Calculated properties

Compound	Symmetry	Case	Functional	Remark	Result
Li3SbO4	P2/c	interstitial O	r2SCAN with HSE06 band edges	further charges may be stable	(1+/0) CTL above the VBM 1.91 eV; (1+/0) CTL below the CBM 3.24 eV; (0/2-) CTL above the VBM 4.12 eV; (0/2-) CTL below the CBM 1.03 eV
Cd₃MgS₄	P-43m, No. 215	antisite sulfur on the cadmium sublattice	HSE06	-	(1-/2-) CTL above the VBM 2.28 eV; (1-/2-) CTL below the CBM 0.42 eV
La2Zr2O7	Fd-3m	interstitial Zr	DD-RSH-CAM	-	(4+/3+) CTL above the VBM 4.70 eV; (4+/3+) CTL below the CBM 2.03 eV; (3+/2+) CTL above the VBM 4.76 eV; (3+/2+) CTL below the CBM 1.97 eV; (2+/2-) CTL above the VBM 5.39 eV; (2+/2-) CTL below the CBM 1.33 eV
BaLiAs	P-6m2, No. 187	substitutional iron on the lithium site	HSE06	-	(1+/0) CTL above the VBM 1.09 eV; (1+/0) CTL below the CBM 0.14 eV
NbRhGe	F-43m	As on Ge's site	HSE06	further charges may be stable	(1+/0) CTL above the VBM 1.34 eV; (1+/0) CTL below the CBM 0.00 eV
SnMg₂SiP₄	I-4, No. 82	substitutional antimony on the tin site	DD-RSH-CAM	-	(1+/0) CTL above the VBM 1.98 eV; (1+/0) CTL below the CBM 0.52 eV; (0/1-) CTL above the VBM 2.30 eV; (0/1-) CTL below the CBM 0.20 eV
Hf₂Y₂O₅Se₂	I4/mmm, No. 139	interstitial hydrogen atom	HSE06	-	(1+/1-) CTL above the VBM 1.29 eV; (1+/1-) CTL below the CBM 1.81 eV
ZnMg₄Se₅	R3m, No. 160	substitutional vanadium on the magnesium site, on the 3a site, fractional coordinates 0, 0, 0.4	HSE06	-	(1+/0) CTL above the VBM 1.64 eV; (1+/0) CTL below the CBM 1.40 eV
hafnon (hafnium silicate)	-	antisite silicon on the hafnium sublattice	HSE06	the host may rearrange around Si_Hf(+2)	(2+/1+) CTL above the VBM 0.39 eV; (2+/1+) CTL below the CBM 6.85 eV
CdHgTe₂	P-4m2, No. 115	tellurium vacancy	HSE06	further charges may be stable	(2+/0) CTL above the VBM 0.65 eV; (2+/0) CTL below the CBM 0.07 eV
AlIn₂Sb₃	I-4m2, No. 119	indium self-interstitial	HSE06	-	(1+/0) CTL above the VBM 0.94 eV; (1+/0) CTL below the CBM 0.00 eV
stibnite antimony trisulfide	-	substitutional fluorine on the sulfur site, crystallographic site 4c, frac. coords. [0.38, 0.25, 0.56]	r2SCAN+rVV10 with HSE06 band edges	further charges may be stable	(1+/1-) CTL above the VBM 1.33 eV; (1+/1-) CTL below the CBM 0.49 eV
AlGaSrS₄	P4/nbm, No. 125	substitutional magnesium on the aluminum site	r2SCAN with HSE06 band edges	further charges may be stable	(0/1-) CTL above the VBM 0.95 eV; (0/1-) CTL below the CBM 2.79 eV
BaGa2Si2O8	C2/c	interstitial O	HSE06	-	(1-/2-) CTL above the VBM 3.59 eV; (1-/2-) CTL below the CBM 2.41 eV
Ge₄SeS₃	P-1, No. 2	selenium vacancy	HSE06	-	(2+/0) CTL above the VBM 0.56 eV; (2+/0) CTL below the CBM 1.08 eV; (0/1-) CTL above the VBM 1.09 eV; (0/1-) CTL below the CBM 0.56 eV; (1-/2-) CTL above the VBM 1.10 eV; (1-/2-) CTL below the CBM 0.54 eV
α-lead(II) oxide	P4/nmm, No. 129	substitutional nitrogen on the oxygen site	HSE06	further charges may be stable	(0/1-) CTL above the VBM 0.59 eV; (0/1-) CTL below the CBM 1.37 eV
CdI2-type tin diselenide	-	selenium self-interstitial	HSE06	-	(2+/0) CTL above the VBM 0.68 eV; (2+/0) CTL below the CBM 0.62 eV
quartz-type germanium dioxide	-	pair made of substitutional phosphorus on the germanium site and a germanium vacancy	HSE06	the host may rearrange around P_Ge–v_Ge(0); P_Ge–v_Ge can rearrange into a lower defect	(0/1-) CTL above the VBM 3.30 eV; (0/1-) CTL below the CBM 2.17 eV
CuY₃GeS₇	P6₃, No. 173	antisite copper on the yttrium sublattice	r2SCAN with HSE06 band edges	-	(2-/4-) CTL above the VBM 2.75 eV; (2-/4-) CTL below the CBM 0.11 eV
4H-silicon carbide	-	interstitial argon atom	HSE06	-	(2+/1+) CTL above the VBM 1.43 eV; (2+/1+) CTL below the CBM 1.72 eV; (1+/0) CTL above the VBM 1.65 eV; (1+/0) CTL below the CBM 1.49 eV
BaBe2Si2O7	Pmn21	O vacancy, site 4b at 0.13 0.73 0.86	DD-RSH-CAM	-	(2+/0) CTL above the VBM 5.26 eV; (2+/0) CTL below the CBM 4.60 eV
Bi2Se2S	Pnma	F on S's site	r2SCAN+rVV10 with HSE06 band edges	-	(1+/1-) CTL above the VBM 1.41 eV; (1+/1-) CTL below the CBM 0.12 eV
yttrium aluminium monoclinic (YAM)	-	yttrium vacancy, on the 4e position, fractional coordinates 0.41, 0.63, 0.06	r2SCAN with HSE06 band edges	-	(0/2-) CTL above the VBM 1.60 eV; (0/2-) CTL below the CBM 4.53 eV; (2-/3-) CTL above the VBM 1.89 eV; (2-/3-) CTL below the CBM 4.23 eV
InBiTeS₂	P2₁/m, No. 11	substitutional magnesium on the indium site	HSE06	-	(1+/1-) CTL above the VBM 0.37 eV; (1+/1-) CTL below the CBM 1.24 eV